Calculated properties

orthorhombic Ta5B6(111)/hexagonal NbSe2(0001)
functional: r2SCAN+rVV10
work of separation (WoS): 1.57 J/m2
d_min (film–substrate): 2.09 Å
contact potential difference (CPD): -1.33 eV

Fm-3m Co(100) on Pm-3m LaCd(100)
functional: r2SCAN+rVV10
work of separation (WoS): 2.75 J/m2
d_min (film–substrate): 2.64 Å
contact potential difference (CPD): 1.61 eV

cubic Nb3Al2C(100)/monoclinic Nb2O5(111)
functional: r2SCAN+rVV10
remark: this method failed a lab check: work of separation
work of separation (WoS): 2.08 J/m2

Ir(111)/Ta2O5(111) (B-type pentoxide type) interface
functional: r2SCAN+rVV10
remark: this method failed a lab check: a work of adhesion's change between two substrates
interfacial cleavage energy: 1.32 J/m2
min(W_sep, 2γ_metal): 1.32 J/m2
Young–Dupré contact angle: 123 deg

Ga(010)/HfO2(001) (tetragonal zirconia structure) interface
functional: r2SCAN+rVV10
remark: this method failed a lab check: a work of adhesion's change between two substrates
interfacial cleavage energy: 0.90 J/m2
min(W_sep, 2γ_metal): 0.90 J/m2
Young–Dupré contact angle: 109 deg

La(111)/LaScO3(100) (orthorhombic perovskite type) interface
functional: r2SCAN+rVV10
remark: this method failed a lab check: a work of adhesion's change between two substrates
interfacial cleavage energy: 1.50 J/m2
min(W_sep, 2γ_metal): 1.50 J/m2
Young–Dupré contact angle: 41 deg

W(110)/ZnWO4(010) (wolframite type) interface
functional: r2SCAN+rVV10
remark: this method failed a lab check: a work of adhesion's change between two substrates
interfacial cleavage energy: 1.63 J/m2
min(W_sep, 2γ_metal): 1.63 J/m2
Young–Dupré contact angle: 126 deg

Pb(111)/HfGeO4(001) (scheelite type) interface
functional: r2SCAN+rVV10
remark: this method failed a lab check: a work of adhesion's change between two substrates
interfacial cleavage energy: 0.39 J/m2
min(W_sep, 2γ_metal): 0.39 J/m2
Young–Dupré contact angle: 99 deg